Calculated properties

Within transition-state theory on ωB97M-V//r2SCAN+rVV10, the reaction O-H* + Ru(EtCp)2 → O-Ru(EtCp)* + EtCpH (Ru(EtCp)2 = bis(ethylcyclopentadienyl)ruthenium) at a full inhibitor layer of ethanol (bound by EtOH + OH* → C2H5O* + H2O; 4.7 per nm²), less one molecule per cell, on amorphous Ta₂O₅ with 4.7×10¹⁴ OH/cm² (cell footprint 1.27 nm², gas pressure set to 10 Pa) (remark: not checked against measurements; from a constrained structure, not a true saddle; one patch of a glass that a learned potential made; the slab has a lower form; with estimated vibrations) is found to have a log10(r_net / s⁻¹) per site at 150 °C, competing reactions neglected of -14.3, a log10(r_net / s⁻¹) per site at 250 °C, competing reactions neglected of -12.0 and a log10(r_net / s⁻¹) per site at 350 °C, competing reactions neglected of -10.4.
The reaction BH2* → BH* + H* (decomposition of an adsorbed fragment; the group's H moves to a surface Si atom that is three or more bonds from its site, and its B atom bonds to a surface Si atom that is two bonds from its site) at the two atoms of one dimer (Si-BH2 and Si-H) on otherwise clean Si(001)-(2×1) surface (in-plane supercell area 2.36 nm²) was studied in r2SCAN+rVV10 (remark: a bare dimer is flat rather than buckled in some state; the surface rearranged as it relaxed), where its zero-point energy correction to the reaction energy equals 0.01 eV.
the gas-phase addition Ta((CH3)3CN)(N(CH3)2)3 + BH3 → TaH(BH2NC(CH3)3)(N(CH3)2)3 was studied in r2SCAN-D4//ωB97X-D3(BJ) (remark: not checked against measurements), where its heat of reaction ΔH at 298 K equals -135.9 kJ/mol.
Within DD-r2SCAN, Tc substituting for Ga in CuAu-I ordered InGaAs₂ (μ_tot(q = +1) = 1 μB, μ_tot(q = 0) = 0 μB) is found to have a (+/0) CTL above the VBM of 0.33 eV and a (+/0) CTL below the CBM of 0.32 eV.